[DFT-PBEsol] Mn2Ge [I4/mmm, No. 139], (100) slab, thickness t = 8.8 Å: surface energy γ = 1.92 J/m²
[DFT-HSE06] TaRu2Ge [I4/mmm], (100) surface, 6.2 Å film (remark: doubtful: it includes the strain energy of another functional's geometry): surface energy γ = 2.64 J/m²
[PET-OMAD-S+D3(BJ) (machine-learned potential)] ZnAlAsS [R3m], (11-20) surface, 3.9 Å film: surface energy γ = 0.77 J/m²
[PET-MAD-S 1.6 (machine-learned potential)] Al2Au2MgBa [P-3m1, No. 164], (11-20) slab, thickness t = 9.0 Å: surface energy γ = 0.92 J/m²
[r2SCAN+D3(BJ)-ATM] ordered GaAs0.8Sb0.2 [I-4, No. 82], (100) slab, thickness t = 18.2 Å (remark: doubtful: it includes the strain energy of another functional's geometry): surface energy γ = 1.12 J/m²
[DFT-HSE06] Al3CuNi2 [P4/mmm, No. 123], (110) slab, thickness t = 8.2 Å (remark: doubtful: it includes the strain energy of another functional's geometry): surface energy γ = 1.56 J/m²
[DFT-PBEsol] In2AuPt2La3Mg [Amm2, No. 38], (110) slab, thickness t = 8.0 Å: surface energy γ = 1.16 J/m²
[DFT (LDA)] Al2Mo [Cmcm, No. 63], (001) slab, thickness t = 7.3 Å (remark: doubtful: it includes the strain energy of another functional's geometry): surface energy γ = 2.47 J/m²
[PET-OMat-S (machine-learned potential)] AlZn4Sc5 [P4/mmm, No. 123], (101) slab, thickness t = 13.0 Å: surface energy γ = 1.37 J/m²
[HISS] Ru4Ni [Immm], (001) surface, 13.1 Å film (remark: doubtful: it includes the strain energy of another functional's geometry): surface energy γ = 2.86 J/m²
[DFT (LDA)] CoRu2 [P-3m1, No. 164], (0001) slab, thickness t = 18.9 Å (remark: doubtful): surface energy γ = 2.95 J/m²
[PBEsol+D3] SnRbCl3 [Amm2, No. 38], (010) slab, thickness t = 7.6 Å (remark: doubtful: it includes the strain energy of another functional's geometry): surface energy γ = 0.12 J/m²